We ran DFT-HSE06 on Cu2CdSnS4 (space group Pmn21) and found that its calculated energy band gap is 1.16 eV. As measured, Cu2CdSnS4 (tetragonal, I-42m) has a band gap of 1.39 eV.
We ran DD-r2SCANH with spin-orbit coupling on LaNb7O12 (space group P21/c) and found that its calculated energy band gap is 1.18 eV.
When CrTiTaO6 (space group P42nm) is calculated with DFT-HSE06, the calculated energy band gap is 3.55 eV.
We ran DFT-HSE06 on CsCuTe3 (space group C2/c) and found that its calculated energy band gap is 0.88 eV.